Simulation summary

optB88-vdW run on Sr2HfTaO6 (I4/m) finished: near-Fermi-level density of states (DOS, window half-width ≈ 0.2 eV) = 0.218 states/eV per atom
DFT (PBEsol) run on Ta4CN (P31m) finished: lattice parameter a = 5.313 Å, c-axis length = 9.801 Å, mass per unit volume = 15.59 g/cc, average nearest-neighbor distance = 2.151 Å
HSE06@PBE run on K2GeBr6 (P4/mnc) finished: calculated band gap = 1.91 eV
DFT (r2SCAN) run on KNaNiF4 (Fmm2), -0.5% biaxial strain in the (001) plane finished: longest K–X distance (X = first-shell neighbor) = 2.784 Å, relative change in the (001) interplanar spacing = 0.317 %